Compound, Space group, Theory, Result
Cu3PtY2Ge4, P-4m2, DFT-r2SCAN, "ε″ (interband, 0.5 eV) 62; ε″ (interband, 0.75 eV) 49; ε″ (interband, 1 eV) 31; ε″ (interband, 1.25 eV) 24; ε″ (interband, 1.5 eV) 20; ε″ (interband, 2 eV) 16"
Cu3Pd4As2, P-3m1, DFT-r2SCAN, "ε″ (interband, 3 eV) 11; ε″ (interband, 5 eV) 6.8"
Rh3Dy2Si5, Ibam, DFT-r2SCAN, "ε″ (interband, 0.5 eV) 74; ε″ (interband, 0.75 eV) 40; ε″ (interband, 1 eV) 27; ε″ (interband, 1.25 eV) 22; ε″ (interband, 1.5 eV) 18; ε″ (interband, 2 eV) 13"
GaRu2Sc, P4/mmm, DFT-r2SCAN, "ε″ (interband, 3 eV) 13; ε″ (interband, 5 eV) 10"
CuPtZrSi2, I-4m2, DFT-r2SCAN, "ε″ (interband, 3 eV) 15; ε″ (interband, 5 eV) 10"
InHf4N3, P63/mmc, DFT-r2SCAN, "ε″ (interband, 3 eV) 9.2; ε″ (interband, 5 eV) 5.1"
Mg15Zr, P-6m2, DFT-r2SCAN, "ε″ (interband, 0.5 eV) 141; ε″ (interband, 0.75 eV) 107; ε″ (interband, 1 eV) 74; ε″ (interband, 1.25 eV) 48; ε″ (interband, 1.5 eV) 36; ε″ (interband, 2 eV) 17"
AlGa4Ni3La2, P-4m2, DFT-r2SCAN, "ε″ (interband, 3 eV) 13; ε″ (interband, 5 eV) 8.5"
Sc6FeS2, P-62m, DFT-r2SCAN, "ε″ (interband, 3 eV) 11; ε″ (interband, 5 eV) 6.1"
Ga6PdRuBa2, R-3m, DFT-r2SCAN, "ε″ (interband, 3 eV) 15; ε″ (interband, 5 eV) 5.9"
GaPt2Mg3Y3, P-62m, DFT-r2SCAN, "ε″ (interband, 3 eV) 9.4; ε″ (interband, 5 eV) 6.6"
RhPtZn6, Pmm2, DFT-r2SCAN, "ε″ (interband, 3 eV) 11; ε″ (interband, 5 eV) 7.9"
Zr6MgSc, Amm2, DFT-r2SCAN, "ε″ (interband, 3 eV) 15; ε″ (interband, 5 eV) 6.2"
Rh6Y5Ca, Immm, DFT-r2SCAN, "ε″ (interband, 0.5 eV) 61; ε″ (interband, 0.75 eV) 37; ε″ (interband, 1 eV) 33; ε″ (interband, 1.25 eV) 18; ε″ (interband, 1.5 eV) 13; ε″ (interband, 2 eV) 8.4"
Al8Co4Mg, I4/mmm, DFT-r2SCAN, "ε″ (interband, 0.5 eV) 124; ε″ (interband, 0.75 eV) 62; ε″ (interband, 1 eV) 35; ε″ (interband, 1.25 eV) 20; ε″ (interband, 1.5 eV) 14; ε″ (interband, 2 eV) 10"
AlCuNi, P6_3/mmc, DFT-r2SCAN, "ε″ (interband, 0.5 eV) 26; ε″ (interband, 0.75 eV) 16; ε″ (interband, 1 eV) 10; ε″ (interband, 1.25 eV) 6.1; ε″ (interband, 1.5 eV) 7.8; ε″ (interband, 2 eV) 8.3"
Ir3RhNb2, Cmmm, DFT-r2SCAN, "ε″ (interband, 3 eV) 33; ε″ (interband, 5 eV) 14"
NiWB2, Pnma, DFT-r2SCAN, "ε″ (interband, 0.5 eV) 69; ε″ (interband, 0.75 eV) 45; ε″ (interband, 1 eV) 34; ε″ (interband, 1.25 eV) 32; ε″ (interband, 1.5 eV) 32; ε″ (interband, 2 eV) 21"
Zn4Pd5Hf, P4/mmm, DFT-r2SCAN, "ε″ (interband, 0.5 eV) 71; ε″ (interband, 0.75 eV) 40; ε″ (interband, 1 eV) 39; ε″ (interband, 1.25 eV) 25; ε″ (interband, 1.5 eV) 16; ε″ (interband, 2 eV) 9.0"
Mg3Rh2ZnIn3, P-62m, DFT-r2SCAN, "ε″ (interband, 0.5 eV) 103; ε″ (interband, 0.75 eV) 62; ε″ (interband, 1 eV) 41; ε″ (interband, 1.25 eV) 34; ε″ (interband, 1.5 eV) 22; ε″ (interband, 2 eV) 15"
InIrRuY2, Imm2, DFT-r2SCAN, "ε″ (interband, 3 eV) 15; ε″ (interband, 5 eV) 7.0"
Al11PtSr, C2/m, DFT-r2SCAN, "ε″ (interband, 0.5 eV) 146; ε″ (interband, 0.75 eV) 100; ε″ (interband, 1 eV) 73; ε″ (interband, 1.25 eV) 58; ε″ (interband, 1.5 eV) 47; ε″ (interband, 2 eV) 29"
Ti4PS5, C2/m, DFT-r2SCAN, "ε″ (interband, 0.5 eV) 19; ε″ (interband, 0.75 eV) 19; ε″ (interband, 1 eV) 17; ε″ (interband, 1.25 eV) 13; ε″ (interband, 1.5 eV) 12; ε″ (interband, 2 eV) 9.5"
CsCl-type RhY, -, DFT-r2SCAN, "ε″ (interband, 0.5 eV) 79; ε″ (interband, 0.75 eV) 42; ε″ (interband, 1 eV) 33; ε″ (interband, 1.25 eV) 19; ε″ (interband, 1.5 eV) 14; ε″ (interband, 2 eV) 8.3"